1. reaction Ru(C6H6)(chd)* → Ru(chd)* + C6H6* on Ru(0001) precovered with 5.0 O per nm², 1.59 nm² cell, chd: 1,3-cyclohexadiene: rev-vdW-DF2 (remark: this method missed its lab check on clean surfaces' barriers; the clean surface's value is doubtful; DFT didn't follow the whole path; the saddle is mainly another motion than the bond's breaking) transition-state destabilisation relative to the clean surface, both energies referenced to the gas (positive = less stable) 0.26 eV
2. the reaction H2* + F* → HF* + H* on Mo(110) precovered with 7.1 F per nm², 1.12 nm² cell: optB88-vdW//rev-vdW-DF2 (remark: the same calculation in rev-vdW-DF2 missed its lab check on clean surfaces' barriers; the layer rearranges into a higher form than its reference, and a lower one may exist; the clean surface's value is doubtful) transition-state destabilisation relative to the clean surface, both energies referenced to the gas (positive = less stable) 0.62 eV
3. reaction Rh(acac)3* → Rh(CH3C(O)CHC(CH2)O)(acac)2* + H* on Rh(111) precovered with 5.7 CO per nm², 1.57 nm² cell, acac: acetylacetonate: RPBE//rev-vdW-DF2 transition-state destabilisation relative to the clean surface, both energies referenced to the gas (positive = less stable) 1.14 eV